First-principles data

With PET-OMAD-S (machine-learned potential), we obtain for Zr3N2O3 [Cmcm, #63] (+1% strain along [001], no Poisson relaxation) a strain energy per atom of 1.323 meV per atom and a uniaxial stress (tension positive) of 2.948 GPa. Calculations on Ba2LaSbO6 [R-3, #148] (shear strain of +1.5% between the [1-100] and [11-20] directions) with GGA-PBEsol yield a strain energy per atom of 0.360 meV per atom and a τ_shear of 0.555 GPa. With GGA-PBE, we obtain for Pb2AlNbO6 [P4/mmm, #123] (+3% uniaxial deformation along [110]) a strain energy per atom of 8.272 meV per atom and a uniaxial stress (tension positive) of 7.074 GPa. Calculations on ordered Hf0.5Zr0.5O2 [Pc, #7] (+1.6% uniaxial deformation along [010]) with MACE-MPA-0 (machine-learned potential) yield a strain energy per atom of 2.482 meV per atom and a uniaxial stress (tension positive) of 4.209 GPa.